Computed values

formula  symmetry  case  method  IP [eV]
Be1 Cd1 Te3 Zn1  P3m1, trigonal  (11-20)-oriented surface, 8.5 Å film  r2SCAN  5.56
AgPbAsS3  P21/c  (001) surface, 10.9 Å film  TASK  5.51